Calculated properties

r2SCAN+rVV10 run on hydroxylated monoclinic ZrO2(-111) surface (4.5 bridging OH/nm²), surface Zr atom (bonded to 7 O, and to F of the adsorbate; 1.6 Å below the adsorbate-free surface's top heavy atom) beside intact adsorbed WF6, coverage 0.75 per nm² (remark: a bond of the surface opens) finished: shortest bond length Zr-O = 2.00 Å, longest bond length Zr-O = 2.40 Å, bond length Zr-F (to the adsorbate) = 2.38 Å